{"formula": "MoPt4", "sg": "I4/m", "xc": "OFR2", "mean density of states in a window of roughly ±0.4 eV centred on E_F [states/eV per atom]": 0.893}